First-principles data

FePd<sub>3</sub> (space group No. 139); DFT-PBEsol; DOS within ~0.4 eV of E<sub>F</sub> 0.904 states/eV per atom; spin polarization around the Fermi energy -32.08 %; largest atomic spin magnetic moment 3.274 μB [lab value: FePd3 (Cu3Au type, Pm-3m): ordered moment 2.72 μB (for Fe, ordered state)]
Hf<sub>3</sub>Rh<sub>2</sub>NiInAl<sub>2</sub> (space group No. 8), neutral missing Rh atom (V<sub>Rh</sub>), 27 atoms/cell; DFT-PBEsol; DOS within ~0.4 eV of E<sub>F</sub> 0.535 states/eV per atom
SrIrGaO<sub>6</sub> (space group No. 149), Zn atom occupying a Ga lattice site (Zn<sub>Ga</sub>), 1 of 6 replaced; hybrid DFT (HSE06); DOS within ~0.4 eV of E<sub>F</sub> 0.151 states/eV per atom
TaNbCo (space group No. 69), Ir atom occupying a Co lattice site (Ir<sub>Co</sub>), 1 of 12 replaced; hybrid DFT (HSE06); DOS within ~0.4 eV of E<sub>F</sub> 0.615 states/eV per atom
Ba<sub>2</sub>Pt<sub>8</sub>As (space group No. 8), K atom occupying a Ba lattice site (K<sub>Ba</sub>), 1 of 6 replaced; DFT-PBEsol; DOS within ~0.4 eV of E<sub>F</sub> 0.538 states/eV per atom
Ti<sub>2</sub>V<sub>2</sub>Si<sub>2</sub>C (space group No. 8); SG4; DOS within ~0.4 eV of E<sub>F</sub> 0.677 states/eV per atom
MnAu<sub>4</sub>Al<sub>2</sub> (space group No. 139), neutral missing Mn atom (V<sub>Mn</sub>), 28 atoms/cell; hybrid DFT (HSE06); DOS within ~0.4 eV of E<sub>F</sub> 0.319 states/eV per atom; spin polarization around the Fermi energy -0.37 %; largest atomic spin magnetic moment 4.364 μB
Hf<sub>3</sub>Co<sub>2</sub>Ga<sub>4</sub> (space group No. 174), Sn atom occupying a Ga lattice site (Sn<sub>Ga</sub>) (9-fold site), 12.5% Sn-doped; DFT (LDA); DOS within ~0.4 eV of E<sub>F</sub> 0.468 states/eV per atom
V<sub>2</sub>Mn<sub>3</sub>CoSi<sub>2</sub> (space group No. 160), Ga atom occupying a Co lattice site (Ga<sub>Co</sub>), 1 of 4 replaced; DFT-PBEsol; DOS within ~0.4 eV of E<sub>F</sub> 0.558 states/eV per atom
Ca3Cu2O4Br2 (space group I4/mmm); DFT (LDA); DOS within ~0.4 eV of E<sub>F</sub> 0.148 states/eV per atom
Sn<sub>2</sub>Ge<sub>2</sub>Si<sub>3</sub>C (space group No. 6); DFT-PBEsol; DOS within ~0.4 eV of E<sub>F</sub> 0.139 states/eV per atom; E<sub>mix</sub> (ref. Ge<sub>4</sub>Si<sub>3</sub>C and Sn<sub>4</sub>Si<sub>3</sub>C, both R3m) 20.50 meV/atom
Ba<sub>3</sub>MgY<sub>3</sub>Se<sub>8</sub> (space group No. 166), neutral missing Ba atom (V<sub>Ba</sub>), 30 atoms/cell; hybrid DFT (HSE06); DOS within ~0.4 eV of E<sub>F</sub> 0.000 states/eV per atom
V<sub>15</sub>W (space group No. 65); DFT (r2SCAN); DOS within ~0.4 eV of E<sub>F</sub> 1.515 states/eV per atom
Ba<sub>2</sub>PdAg<sub>3</sub>Sb<sub>4</sub> (space group No. 115), neutral interstitial Ag (Ag<sub>i</sub>), 30 atoms/cell; r²SCAN+SOC (remark: doubtful); DOS within ~0.4 eV of E<sub>F</sub> 0.350 states/eV per atom
Hf<sub>3</sub>S<sub>4</sub>Te<sub>2</sub> (space group No. 156), Ta atom occupying a Hf lattice site (Ta<sub>Hf</sub>) (site 2 of 3), 1 of 12 replaced; r²SCAN+D3(BJ); DOS within ~0.4 eV of E<sub>F</sub> 0.266 states/eV per atom
CoCu<sub>2</sub>Al<sub>3</sub> (space group No. 156); DFT (r2SCAN); DOS within ~0.4 eV of E<sub>F</sub> 0.406 states/eV per atom; spin polarization around the Fermi energy -20.73 %; largest atomic spin magnetic moment 1.047 μB
Ti<sub>4</sub>Co<sub>3</sub> (space group No. 148), Nb atom occupying a Ti lattice site (Nb<sub>Ti</sub>) (next to 7 Co and 7 Ti), 1 of 16 replaced; DFT-PBEsol; DOS within ~0.4 eV of E<sub>F</sub> 1.182 states/eV per atom; spin polarization around the Fermi energy 6.13 %; M<sub>tot</sub> per cell 4.836 μB; largest atomic spin magnetic moment 0.543 μB
Ti<sub>5</sub>RuFe<sub>4</sub> (space group No. 123), Hf atom occupying a Ti lattice site (Hf<sub>Ti</sub>) (site 1 of 3), 1 of 20 replaced; DFT-PBEsol; DOS within ~0.4 eV of E<sub>F</sub> 0.488 states/eV per atom
Hf<sub>6</sub>FeAs<sub>2</sub> (space group No. 189); r²SCAN+rVV10; DOS within ~0.4 eV of E<sub>F</sub> 0.738 states/eV per atom
Ba<sub>2</sub>PtNi (space group No. 160), neutral missing Ba atom (V<sub>Ba</sub>) (site 2 of 2), 28 atoms/cell; r²SCAN+rVV10; DOS within ~0.4 eV of E<sub>F</sub> 0.662 states/eV per atom; spin polarization around the Fermi energy -3.73 %; M<sub>tot</sub> per cell 2.497 μB; largest atomic spin magnetic moment 0.462 μB
GdCu5 (space group F-43m), Mn substituting for Cu (6-fold site), 1 in 20; PBEsol+U+SOC; DOS within ~0.4 eV of E<sub>F</sub> 0.464 states/eV per atom; M<sub>tot</sub> per cell 32.09 μB; largest atomic spin magnetic moment 6.881 μB; magnitude of the largest atomic orbital magnetic moment 0.003 μB
NbPdSi (space group No. 62), Pb atom occupying a Nb lattice site (Pb<sub>Nb</sub>), 25% Pb-doped; LAK; DOS within ~0.4 eV of E<sub>F</sub> 0.495 states/eV per atom
Ba<sub>6</sub>PdN (space group No. 148), As atom occupying a N lattice site (As<sub>N</sub>), 1 of 4 replaced; hybrid DFT (HSE06); DOS within ~0.4 eV of E<sub>F</sub> 0.816 states/eV per atom
Ba<sub>2</sub>Au<sub>4</sub>Ga<sub>3</sub>Sn (space group No. 21), Ni atom occupying an Au lattice site (Ni<sub>Au</sub>) (site 2 of 3), 1 of 12 replaced; hybrid DFT (HSE06); DOS within ~0.4 eV of E<sub>F</sub> 0.377 states/eV per atom
Pt<sub>5</sub>PdTe<sub>12</sub> (space group No. 12), neutral missing Pt atom (V<sub>Pt</sub>) (site 2 of 3), 36 atoms/cell; rVV10; DOS within ~0.4 eV of E<sub>F</sub> 0.457 states/eV per atom
CrPt<sub>2</sub>Pd (space group No. 123), Co atom occupying a Cr lattice site (Co<sub>Cr</sub>), 1 of 8 replaced; DFT (r2SCAN); DOS within ~0.4 eV of E<sub>F</sub> 1.131 states/eV per atom; spin polarization around the Fermi energy 35.29 %; M<sub>tot</sub> per cell 24.66 μB; largest atomic spin magnetic moment 3.299 μB
UB2C (space group R-3m), S substituting for C, 1 in 6; r²SCAN+SOC; DOS within ~0.4 eV of E<sub>F</sub> 0.632 states/eV per atom; M<sub>tot</sub> per cell 10.1 μB; largest atomic spin magnetic moment 1.898 μB; magnitude of the largest atomic orbital magnetic moment 1.310 μB
Sc2Zn2Sn (space group P4/mbm); mBEEF; DOS within ~0.4 eV of E<sub>F</sub> 0.491 states/eV per atom
La<sub>3</sub>Pt<sub>8</sub>Zn (space group No. 8), neutral missing La atom (V<sub>La</sub>) (next to 1 La, 12 Pt and 3 Zn), 36 atoms/cell; DFT-PBEsol; DOS within ~0.4 eV of E<sub>F</sub> 0.510 states/eV per atom
2H-Ag; OFR2; DOS within ~0.4 eV of E<sub>F</sub> 0.282 states/eV per atom
Hf<sub>3</sub>Zr<sub>3</sub>CN<sub>5</sub> (space group No. 25); AM05; DOS within ~0.4 eV of E<sub>F</sub> 0.274 states/eV per atom
BaIrIn<sub>4</sub> (space group No. 51); r²SCAN+SOC; DOS within ~0.4 eV of E<sub>F</sub> 0.352 states/eV per atom